## the gas-phase dissociative ionization e⁻ + Ru(O2CH) → Ru⁺ + O2CH + 2 e⁻
ωB97M-V//ωB97X-D3(BJ) results
remark: not checked against measurements; an atom's spin-orbit lowering may be too small
thermochemical threshold energy at 0 K: 10.90 eV

## amorphous InGaZnO₄ (quenching rate = 270 K/ps) containing one interstitial O₂ molecule, at a site beside a void where it rests at charge 0 as a triplet O2 molecule, with O bonded to no metal, and O bonded to no metal
r²SCAN results
remark: a learned potential made the glass; not checked against measurements, and a related check on crystals missed; one site in one model; includes a lasting rearrangement of the glass
effective correlation energy U: 0.15 eV

## aqueous cleavage of the Si-Sb bond of SiH2(OH)-SbH2 (a cluster model of antimony-doped silicon) by HF, 3 further explicit waters, etchant at 1 mol/L, associative path
ωB97M-V/SMD//B3LYP-D4 results
remark: this method missed its lab check
Gibbs energy of the reactant complex relative to the separated reactants (25 °C): 22.9 kJ/mol
Gibbs energy of the first transition state relative to the separated reactants (Si-F forms and 2 H transfers, 25 °C): 55.8 kJ/mol
Gibbs energy of the first intermediate relative to the separated reactants (adduct, 25 °C): 48.5 kJ/mol
Gibbs energy of the second intermediate relative to the separated reactants (with the bond broken and a new group on the center, 25 °C): 30.0 kJ/mol
Gibbs energy of the product complex relative to the separated reactants (25 °C): -73.0 kJ/mol

## splitting of IrO(CH₂CHCH₂)* into co-products IrO* and CH₂CHCH₂* on the (211) face of iridium
RPBE//rev-vdW-DF2 results
activation barrier from the adsorbed reactant: 0.27 eV

## beta-Si3N4 (space group P63/m), Ge on Si's site
DD-RSH-CAM results
distance from the Ge atom to its nearest neighbour, N (charge 0): 1.81 Å
displacement of the Ge atom from the lattice site (charge 0): 0.02 Å
distance from the Ge atom to its nearest neighbour, N (charge -2): 1.92 Å
displacement of the Ge atom from the lattice site (charge -2): 1.60 Å

## surface reaction SiH₄(ads) + F(ads) → SiH₃(ads) + HF(ads) on Si-terminated C49 TiSi₂(021) (a < c < b setting)
r²SCAN+rVV10//rev-vdW-DF2 results
remark: not checked against measurements
reaction energy (each species adsorbed separately): 0.38 eV

## the reactant complex of the gas-phase reaction HfCp2Cl2 + Si(OH)(CH3)(OSiH3)2 → Hf(OSi(CH3)(OSiH3)2)Cp2Cl + HCl, singlet; second reactant: a molecular model of a silanol beside a methyl; surface modeled: a low-k organosilicate
ωB97X-D3(BJ) results
entropy at 298 K and 1 bar relative to the separated reactants: -206.5 J/(mol K)
total Hirshfeld charge on the first reactant's atoms: 0.10 e

## baddeleyite (ZrO₂), N interstitial, in its lowest form at each charge
HSE06 results
remark: not checked against measurements
lowest principal value of the elastic dipole (positive if it expands the crystal) (charge +1, Fermi level at the valence band top): -1.3 eV
middle principal value of the elastic dipole (positive if it expands the crystal) (charge +1, Fermi level at the valence band top): 5.6 eV
highest principal value of the elastic dipole (positive if it expands the crystal) (charge +1, Fermi level at the valence band top): 9.8 eV

## amorphous In2O3, O atom (bonded to 3 In; 3.00 Å from the defect) at an O vacancy holding one H (charge +1; as H on metal; the missing O was bonded to 3 In; nearest metals In at 2.0 Å, In at 2.2 Å, In at 2.5 Å, In at 3.2 Å and In at 3.7 Å)
HSE06 on r²SCAN geometries results
remark: such values missed their lab check; a learned potential made the glass
quadrupole coupling C_Q of ¹⁷O: 5.18 MHz

## free-standing (111) slab of polar orthorhombic (Pca21) HfO₂ with 2 cation layers, polar axis c, with 1 × (OH⁻ added on the positive face and H⁺ added on the negative face) per 45 Å² cell
HSE06 on r²SCAN+rVV10 geometries results
remark: not checked against measurements; sensitive to the arrangement of H
vacuum level at the polarization's positive face minus that at its negative face: 0.83 eV
change in ionisation energy from the bare film (from the bulk band edge, mean of both faces): -0.36 eV

## gas-phase dissociative ionization e⁻ + Si(OMe)3(OCH2CF3) → Si(OMe)3⁺ + OCH2CF3 + 2 e⁻
ωB97M-V//ωB97X-D3(BJ) results
remark: not checked against measurements
thermochemical threshold energy at 0 K: 11.43 eV

## reaction CO* → C* + O* on Mo/N-terminated β-Mo2N(001)
harmonic transition-state theory on rev-vdW-DF2 results
remark: this method missed its lab check on barriers
log10 of the forward rate constant in s⁻¹ (200 °C): 1.8
log10 of the forward rate constant in s⁻¹ (300 °C): 3.7
log10 of the forward rate constant in s⁻¹ (400 °C): 5.0
log10 of the backward rate constant in s⁻¹ (300 °C, per site at unit coverages): -5.5
log10 of the reaction probability per collision from the gas (300 °C): 0.0

## 2,2,6,6-tetramethyl-3,5-heptanedione (enol) adsorbed on Si(100)-(2×1), with one Cl on each dimer atom, coverage 0.42 per nm², intact
r²SCAN+rVV10 results
net Bader charge on the adsorbate: 0.01 e
vacuum level shift on adsorption: -0.18 eV

## single CH₄ molecule on a suspended graphene membrane with one hydrogen-passivated pore (ten atoms of two fused rings removed, 8 edge sites, one H per site)
transition-state theory on RPBE-D3(0) on r²SCAN+rVV10 geometries results
remark: not checked against measurements; rough, by a factor of ten or more; no tunnelling
log10 of the rate of crossing the barrier through the sheet in s⁻¹ (per opening, from the gas at 1 bar, 25 °C): 3.9
log10 of the rate of crossing the barrier through the sheet in s⁻¹ (per opening, from the gas at 1 bar, 400 °C): 5.6

## L12 ScGa₃ (space group Pm-3m, cubic), r2SCAN structure
LAK + Boltzmann transport with a constant mean free path results
remark: the same calculation in r2SCAN missed its lab check
apparent carrier density from the size of the mean Hall coefficient at 295 K: 2.61 ×10²² cm⁻³
Hall mobility at 295 K per nm of mean free path: 2.45 cm²/(V s)

## InN (space group P6₃mc, hexagonal), Sn on N's site at the I2 stacking fault on (0001), charge -1
r²SCAN results
remark: not checked against measurements
segregation energy (on the site nearest the fault plane, negative if bound, from the side of the polar fault on which the guest's energy is lower): -0.150 eV